Computed values

Within r2SCAN, CaAgAs (space group Pnma) is found to have a formation energy from the elements of -0.9 eV per atom.

HgBi$_2$(11$\bar{2}$0) surface (space group P$\bar{3}$m1) was studied in r2SCAN+rVV10, where its electron work function equals 4.1 eV.